{"compound": "polar o-HfO2 with 3.12% of the cations replaced by Sr and 1.56% of the O sites left vacant as compensation", "system": "(001) film at -1% biaxial strain, one quasi-random Hf31SrO63 cell, single domain, axis 1 the long one and 3 along the polarization as counted from fluorite", "method": "DFT (LDA)", "remark": "not checked against measurements", "piezoelectric modulus e33 [C/m²]": -1.24, "piezoelectric modulus e31 [C/m²]": -0.88, "piezoelectric modulus e32 [C/m²]": -1.47, "piezoelectric modulus e15 [C/m²]": -0.06, "piezoelectric modulus e24 [C/m²]": 0.69}
{"compound": "w-AlN with 6.25% Zr and 2.08% compensating vacancies on the cation sublattice", "system": "(0001) film at -3% biaxial strain, one quasi-random Al44Zr3N48 cell, single domain", "method": "r2SCAN+rVV10", "remark": "not checked against measurements", "piezoelectric modulus e33 [C/m²]": 1.91, "piezoelectric modulus e31 [C/m²]": -0.91, "piezoelectric modulus e15 [C/m²]": -0.53, "effective thin-film piezoelectric coefficient e31,f [C/m²]": -1.56}
{"compound": "O-deficient orthorhombic Pca2_1 Hf0.5Zr0.5O2 with uncompensated vacancies on 3.12% of the O sites", "system": "(111) film at +2% biaxial strain, one quasi-random Hf16Zr16O62 cell, single domain, axis 1 the long one and 3 along the polarization as counted from fluorite", "method": "DFT (PBEsol)", "remark": "not checked against measurements", "piezoelectric modulus e33 [C/m²]": -1.68, "piezoelectric modulus e31 [C/m²]": -2.03, "piezoelectric modulus e32 [C/m²]": -1.68, "piezoelectric modulus e15 [C/m²]": -0.35, "piezoelectric modulus e24 [C/m²]": 0.74}
{"compound": "wurtzite Ga0.75Sc0.25N alloyed with La at 12.5% of the cation sites", "system": "stress-free, one quasi-random Ga30Sc12La6N48 cell, single domain", "method": "DFT (LDA)", "remark": "not checked against measurements", "piezoelectric modulus e33 [C/m²]": 2.08, "piezoelectric modulus e31 [C/m²]": -0.64, "piezoelectric modulus e15 [C/m²]": -0.41, "effective thin-film piezoelectric coefficient e31,f [C/m²]": -1.80}
{"compound": "AlN (wurtzite), Zn content 8.33% and Si content 8.33% of cation sites", "system": "(0001) film at -3% biaxial strain, one quasi-random Al40Zn4Si4N48 cell, single domain", "method": "DFT (LDA)", "remark": "not checked against measurements", "piezoelectric modulus e33 [C/m²]": 1.04, "piezoelectric modulus e31 [C/m²]": -0.82, "piezoelectric modulus e15 [C/m²]": -0.58, "effective thin-film piezoelectric coefficient e31,f [C/m²]": -1.09}
{"compound": "GaN (wurtzite), Ca content 25% and Ta content 12.5% of cation sites", "system": "stress-free, one quasi-random Ga30Ca12Ta6N48 cell, single domain", "method": "DFT (PBEsol)", "remark": "not checked against measurements; functionals disagree widely", "piezoelectric modulus e33 [C/m²]": 0.43}
{"compound": "polar o-ZrO2 with 6.25% of the cations replaced by Y and 1.56% of the O sites left vacant as compensation", "system": "(111) film at +2% biaxial strain, one quasi-random Zr30Y2O63 cell, single domain, axis 1 the long one and 3 along the polarization as counted from fluorite", "method": "r2SCAN+rVV10", "remark": "not checked against measurements", "piezoelectric modulus e33 [C/m²]": -1.44, "piezoelectric modulus e31 [C/m²]": -2.14, "piezoelectric modulus e32 [C/m²]": -2.08, "piezoelectric modulus e15 [C/m²]": -0.30, "piezoelectric modulus e24 [C/m²]": 0.77}
{"compound": "wurtzite AlN with Mg on 12.5% of the cation sites and Hf on 12.5% of the cation sites, with the dopants confined to every second basal plane", "system": "stress-free, Al36Mg6Hf6N48 cell, single domain", "method": "hybrid DFT (HSE06)", "remark": "not checked against measurements", "piezoelectric modulus e33 [C/m²]": 1.78, "piezoelectric modulus e31 [C/m²]": -0.60, "piezoelectric modulus e15 [C/m²]": -0.35, "effective thin-film piezoelectric coefficient e31,f [C/m²]": -1.34}
{"compound": "polar orthorhombic (Pca2_1) HfO2, Si on 6.25% of cation sites, uncompensated O vacancies on 1.56% of O sites", "system": "stress-free, one quasi-random Hf30Si2O63 cell, single domain, axis 1 the long one and 3 along the polarization as counted from fluorite", "method": "DFT (LDA)", "remark": "not checked against measurements", "piezoelectric modulus e33 [C/m²]": -1.71, "piezoelectric modulus e31 [C/m²]": -1.45, "piezoelectric modulus e32 [C/m²]": -1.25, "piezoelectric modulus e15 [C/m²]": -0.27, "piezoelectric modulus e24 [C/m²]": 0.90}
{"compound": "wurtzite GaN in which Zn replaces 4.17% of the cations and O replaces 4.17% of the anions", "system": "stress-free, one quasi-random Ga46Zn2N46O2 cell, single domain", "method": "DFT (PBEsol)", "remark": "not checked against measurements", "piezoelectric modulus e33 [C/m²]": 0.76, "piezoelectric modulus e31 [C/m²]": -0.42, "piezoelectric modulus e15 [C/m²]": -0.29, "effective thin-film piezoelectric coefficient e31,f [C/m²]": -0.61}
{"compound": "O-deficient orthorhombic Pca2_1 HfO2 with uncompensated vacancies on 1.56% of the O sites", "system": "(001) film at 0% biaxial strain, Hf32O63 cell, single domain, axis 1 the long one and 3 along the polarization as counted from fluorite", "method": "DFT (PBEsol)", "remark": "not checked against measurements", "piezoelectric modulus e33 [C/m²]": -1.45, "piezoelectric modulus e31 [C/m²]": -1.44, "piezoelectric modulus e32 [C/m²]": -1.38, "piezoelectric modulus e15 [C/m²]": -0.21, "piezoelectric modulus e24 [C/m²]": 0.68}
{"compound": "wurtzite AlN with Zn on 16.7% of the cation sites and Si on 16.7% of the cation sites", "system": "(0001) film at -1% biaxial strain, one quasi-random Al32Zn8Si8N48 cell, single domain", "method": "DFT (r2SCAN)", "remark": "not checked against measurements", "piezoelectric modulus e33 [C/m²]": 0.98, "piezoelectric modulus e31 [C/m²]": -0.57, "piezoelectric modulus e15 [C/m²]": -0.36, "effective thin-film piezoelectric coefficient e31,f [C/m²]": -0.83}